formula; symmetry; system; functional; IP [eV]
La2SO6; C2/c; (001) slab, 16.1-Å-thick slab; DFT-PBE; 4.92